{"formula": "Sc3Hf4", "sg": "P63/m", "xc": "r²SCAN", "mean atoms-in-molecules (AIM) charge on Sc [e]": 0.99, "mean atoms-in-molecules (AIM) charge on Hf [e]": -0.74}